{"compound": "orthorhombic NpSc₅Ru₆", "space_group": "Cmmm, No. 65", "method": "r²SCAN", "remark": "the magnetic order is undecided", "maximum atomic magnetic moment μ_max [Bohr magnetons]": 2.24, "spontaneous magnetization [T]": 0.10, "magnitude of the spin polarisation P at the Fermi energy [%]": 19}
{"compound": "monoclinic MnMo₇Br₁₆Cl₈", "space_group": "Cm, No. 8", "method": "r2SCAN+U+rVV10", "remark": "the magnetic order is undecided", "maximum atomic magnetic moment μ_max [Bohr magnetons]": 3.99, "spontaneous magnetization [T]": 0.01, "energy of the lowest non-ferromagnetic order relative to the ferromagnetic state [meV per magnetic atom]": -98}
{"compound": "tetragonal Sc₄TiCo₅", "space_group": "P4/mmm, No. 123", "method": "r2SCAN+rVV10", "maximum atomic magnetic moment μ_max [Bohr magnetons]": 1.23, "spontaneous magnetization [T]": 0.13, "magnitude of the spin polarisation P at the Fermi energy [%]": 37}
{"compound": "orthorhombic Mn₁₆O₃₁N", "space_group": "Fmm2, No. 42", "method": "r2SCAN+U", "maximum atomic magnetic moment μ_max [Bohr magnetons]": 2.56, "spontaneous magnetization [T]": 0.13, "energy of the lowest non-ferromagnetic order relative to the ferromagnetic state [meV per magnetic atom]": -28}
{"compound": "orthorhombic Co₂Ge", "space_group": "Pnma, No. 62", "method": "r²SCAN", "maximum atomic magnetic moment μ_max [Bohr magnetons]": 1.20, "spontaneous magnetization [T]": 0.58, "magnitude of the spin polarisation P at the Fermi energy [%]": 45, "energy of the lowest non-ferromagnetic order relative to the ferromagnetic state [meV per magnetic atom]": 5}
{"compound": "tetragonal TaMo₂O₆", "space_group": "P4₂/mnm, No. 136", "method": "r²SCAN", "maximum atomic magnetic moment μ_max [Bohr magnetons]": 1.00, "spontaneous magnetization [T]": 0.00, "energy of the lowest non-ferromagnetic order relative to the ferromagnetic state [meV per magnetic atom]": -71}
{"compound": "fresnoite-type Tl₂V₃O₈", "method": "r2SCAN+U", "remark": "the magnetic order is undecided", "maximum atomic magnetic moment μ_max [Bohr magnetons]": 0.66, "spontaneous magnetization [T]": 0.05, "energy of the lowest non-ferromagnetic order relative to the ferromagnetic state [meV per magnetic atom]": 0.0}
{"compound": "Hg7Cd8RuSe8S8", "space_group": "P1", "method": "r2SCAN+rVV10", "maximum atomic magnetic moment μ_max [Bohr magnetons]": 1.29, "spontaneous magnetization [T]": 0.00}